First-principles data

Cr2Be3B (P63/mmc)
functional: r²SCAN
volume: 8.2 Å³/atom